{"formula": "α-Al2O3", "case": "aluminum vacancy defect (VAl), charge +1, spin 1, about C1 symmetry, nucleus: Al with 6 O at 1.81 to 2.00 Å, 1.93 Å from the atom with the most spin", "xc": "HSE06", "remark": "the state is in doubt; the isotropic part lacks core polarization", "isotropic ²⁷Al HFCC [MHz]": -10.8, "²⁷Al anisotropic hyperfine constant b (A∥ = a + 2b) [MHz]": 0.61}
{"formula": "wurtzite AlN", "sg": "P63mc", "case": "N on Al's site, charge -1, spin 1/2, about Cs symmetry, nucleus: Al with 4 N at 1.86 to 1.90 Å, 5.4 Å from the atom with the most spin, mean of 2 alike", "xc": "PBEsol on HSE06 geometries", "remark": "the isotropic part lacks core polarization", "isotropic ²⁷Al HFCC [MHz]": 2.91, "²⁷Al anisotropic hyperfine constant b (A∥ = a + 2b) [MHz]": 0.24}